| compound | system | functional | remark | result |
|---|---|---|---|---|
| free-standing (101) slab of polar orthorhombic (Pca21) ZrO2 with 8 cation layers | polar axis c, in-plane lattice relaxed, with areas as cut, with 1 × (OH⁻ added on the positive face and H⁺ added on the negative face) per 37 Å² cell | r²SCAN+rVV10 | not checked against measurements | mean bond length in cation layer 1 (counted from the polarization's positive face) 2.077 Å; mean bond length in cation layer 2 (counted from the polarization's positive face) 2.172 Å; mean bond length in cation layer 3 (counted from the polarization's positive face) 2.156 Å; mean bond length in cation layer 4 (counted from the polarization's positive face) 2.144 Å; mean bond length in cation layer 5 (counted from the polarization's positive face) 2.143 Å; mean bond length in cation layer 6 (counted from the polarization's positive face) 2.141 Å |
| vacuum-separated HfO2 (001) slab containing 6 cation layers and constructed from the monoclinic structure (space group P21/c) | 2x1 slab supercell without adsorbates | r²SCAN+rVV10 | not checked against measurements | mean bond length in cation layer 1 (counted from the surface, mean of both faces) 2.054 Å; mean bond length in cation layer 2 (counted from the surface, mean of both faces) 2.114 Å; mean bond length in cation layer 3 (counted from the surface, mean of both faces) 2.121 Å |
| free-standing (001) slab of polar orthorhombic (Pca21) Hf0.5Zr0.5O2 with 2 cation layers | polar axis along c, alternating Hf and Zr planes, 2 H2O adsorbed per 26 Å² surface cell on each side | r²SCAN+rVV10 | not checked against measurements; it may have no barrier to the lower form; only metastable | mean bond length in cation layer 1 (counted from the polarization's positive face) 2.134 Å; mean bond length in cation layer 2 (counted from the polarization's positive face) 2.198 Å |
| a free-standing (001) film of 10 cation layers cut from rutile (P42/mnm) TiO2 | at +2% biaxial strain, bare | r²SCAN+rVV10 | not checked against measurements | mean bond length in cation layer 1 (counted from the face with the higher vacuum level) 1.825 Å; mean bond length in cation layer 2 (counted from the face with the higher vacuum level) 1.938 Å; mean bond length in cation layer 3 (counted from the face with the higher vacuum level) 1.927 Å; mean bond length in cation layer 4 (counted from the face with the higher vacuum level) 1.942 Å; mean bond length in cation layer 5 (counted from the face with the higher vacuum level) 1.942 Å; mean bond length in cation layer 6 (counted from the face with the higher vacuum level) 1.942 Å |
| a free-standing (-201) film of 8 cation layers cut from θ (C2/m) Al2O3 | indexed on a 11.8 × 2.9 × 5.6 Å cell, bare | r²SCAN+rVV10 | not checked against measurements | mean bond length in cation layer 1 (counted from the surface, mean of both faces) 1.828 Å; mean bond length in cation layer 2 (counted from the surface, mean of both faces) 1.836 Å; mean bond length in cation layer 3 (counted from the surface, mean of both faces) 1.847 Å; mean bond length in cation layer 4 (counted from the surface, mean of both faces) 1.852 Å |